compound	space group	case	theory	remark	result
SiC	#216	[100] compression with full transverse and shear relaxation	r2SCAN	-	strain perpendicular to both the compression axis and [010] at 12% axial shortening 3.8 %; strain perpendicular to both the compression axis and [010] at 14% axial shortening 4.5 %; strain perpendicular to both the compression axis and [010] at 16% axial shortening 5.3 %; strain perpendicular to both the compression axis and [010] at 18% axial shortening 6.0 %; strain perpendicular to both the compression axis and [010] at 20% axial shortening 6.8 %; strain perpendicular to both the compression axis and [010] at 22% axial shortening 7.6 %
gaseous Ir(hfac)(CO)2	-	name: dicarbonyl(hexafluoroacetylacetonato)iridium	binary-encounter-Bethe (BEB) theory on G0W0 levels//ωB97X-D3(BJ)	not checked against measurements	σ_ion (total, electron impact, 70 eV) 28.6 Å²; σ_ion (total, electron impact, 100 eV) 29.7 Å²; σ_ion (total, electron impact, 200 eV) 26.0 Å²; σ_ion (total, electron impact, 500 eV) 16.6 Å²; σ_ion (total, electron impact, 1000 eV) 10.4 Å²